Calculated properties

RPBE//rev-vdW-DF2 run on H-transfer step from adsorbed CH3C(C)CC(CH)CH2 to the Ru(10-15) surface, CH3C(C)CC(CH)CH2* → CH2C(C)CC(CH)CH2* + H* (remark: not checked against measurements) finished: ΔE_rxn (species adsorbed separately) = -0.11 eV
r2SCAN+rVV10//rev-vdW-DF2 run on surface reaction CNH_ads → NH_ads + C_ads over Mo(321) (remark: not checked against measurements) finished: ΔE_rxn (species adsorbed separately) = -0.87 eV